First-principles data

Compound  Symmetry  Theory  Result
Ti6CrGa5  Immm, orthorhombic  r²SCAN  mean Bader atomic volume of titanium 12.0 Å3; mean Bader atomic volume of chromium 16.5 Å3; mean Bader atomic volume of gallium 19.7 Å3
V3AsO9  Cc  r²SCAN  average QTAIM charge of V 2.29 e; average QTAIM charge of As 1.94 e; average QTAIM charge of O -0.98 e
LaY2Bi3  P-3m1, trigonal  r²SCAN+rVV10  zz component of the La electric-field-gradient tensor in its principal axis system 0.41 ×10²¹ V/m²; η of the EFG at La 0.00; magnitude of the La quadrupole coupling constant 2.06 MHz; maximum lanthanum nuclear quadrupole resonance (NQR) frequency 0.442 MHz; zz component of the Y electric-field-gradient tensor in its principal axis system -0.04 ×10²¹ V/m²; η of the EFG at Y 0.00
CoTi2Se4  C2/m, monoclinic  r²SCAN  Fermi-level density of states 0.46 per eV per atom
Zr3NiAu2Al3  P-62m, hexagonal  r²SCAN  3p-projected electron count per Al site in the occupied bands 2.5; normalized first moment of the occupied Al 3p projected density of states about E_F -3.24 eV
BaSrPtSi  R3m, rhombohedral  r²SCAN+rVV10  Ba-5d N(E_F) per eV per Ba atom 0.94; Sr-4d N(E_F) per eV per Sr atom 0.73; Pt-5d N(E_F) per eV per Pt atom 0.47; Si-3p N(E_F) per eV per Si atom 0.95
SrFeF4  I4/mcm, tetragonal  r²SCAN+U  zz component of the F electric-field-gradient tensor in its principal axis system 4.63 ×10²¹ V/m²; η of the EFG at F 0.49
BaFe2AsN2  P21/m  r²SCAN  Fermi-level density of states 0.35 per eV per atom
La2Pt4GeSi3  P-4m2, tetragonal  r²SCAN  incompressibility 150 GPa
V6RhAs  Pm-3, cubic  r²SCAN  Drude plasma frequency 2.45 eV; square root of the mean-square Fermi velocity 1.61 ×10⁵ m/s; figure of merit ρ_0λ 14.8 ×10⁻¹⁶ Ω m²
V2CrNiIr2Al2  P-4m2, tetragonal  r²SCAN  Curie point 703 K; magnetic ordering temperature in the mean-field approximation 1200 K; θ_CW -1540 K; spin wave (SW) bandwidth W_SW 491 meV
Rb3CuSe2  R-3c  r²SCAN+rVV10  incompressibility 19 GPa